Calculated properties

Compound & Space group & Theory & Result \\
\hline
triclinic C$_{24}$H$_{22}$Br$_6$N$_4$O$_2$Pt & #2 & r²SCAN+rVV10 & mean electron effective mass 3.10 m_e \\
rhombohedral ordered Sn$_{0.5}$Ge$_{0.5}$Sb & #166 & r²SCAN+rVV10 & electrons per atom (filled shells, Ge 4p) 2.5; band centre from the Fermi level (filled shells, Ge 4p) -3.59 eV; electrons per atom (filled shells, Sb 5s) 1.7; band centre from the Fermi level (filled shells, Sb 5s) -9.12 eV; electrons per atom (filled shells, Sb 5p) 3.2; band centre from the Fermi level (filled shells, Sb 5p) -3.07 eV \\
rhombohedral Ba$_7$Ga$_{10}$ & #166 & r²SCAN & elastic constant (C11) 70.3 GPa; elastic constant (C12) 13.4 GPa; elastic constant (C13) 18.3 GPa; elastic constant (C33) 59.6 GPa; elastic constant (C44) 22.1 GPa; elastic constant (C14) -0.3 GPa \\
BaMg9Ag2 & I41/amd & r²SCAN & interband ε2 (3 eV) 6.2; interband ε2 (5 eV) 1.5 \\
orthorhombic LiTlThSe$_3$ & #63 & r²SCAN+rVV10 & volume 27.8 Å³/atom \\
Na7In3Se8 & P-1 & r²SCAN+rVV10 & gap slope with pressure -17.3 meV/GPa; calculated gap slope with log volume 0.42 eV; calculated least direct gap slope with log volume 0.42 eV; hydrostatic bulk modulus 24.6 GPa \\
Zr5Ge4 & P41212 & r²SCAN & bulk modulus 132 GPa \\
monoclinic CsPmMgTe$_3$ & #11 & r²SCAN+rVV10 & distance to the next valence band 0.00 eV \\